DFT results

* CdHg₃STe₃ [Amm2], +1.6% biaxial strain in the (001) plane: GAM calculated band gap 0.0 eV
* MnGaSn [I4mm], +0.5% biaxial strain in the (001) plane: HSE06 magnetic moment 0.0 μB/atom
* S₃SbY₄ [I4/mmm]: PET-MAD-S 1.6 (machine-learned potential) elastic constant C44 27.63 GPa, Poisson's ratio (Hill average) 0.273, longitudinal speed of sound in a polycrystal 5.261 km/s, transverse speed of sound in a polycrystal 2.941 km/s, elastic Debye temperature 340.6 K
* SrCuLaSe₃ (strontium copper lanthanum selenide) [P2₁/m]: HSE06 calculated band gap 1.5 eV
* Ba2Au4ZnGaIn2 [C222], +2% biaxial strain in the (001) plane: r2SCAN energy relative to the unstrained cell 2.362 meV/atom, mean in-plane stress, positive in tension 0.784 GPa
* SnPtS₄ (tin platinum sulfide) [P3̄m1], at 0.5 GPa: rev-vdW-DF2 volume 20 Å³/atom
* ZrTa₂Rh₉ intermetallic [P3̄m1]: r2SCAN lattice constant a 5.494 Å, lattice constant c 6.729 Å, density 13.02 g/cm³, mean distance to the nearest neighbour 2.720 Å
* FeTe (iron telluride) [Fm3̄m]: MS2 (remark: not the ground state) magnetic moment 1.4 μB/atom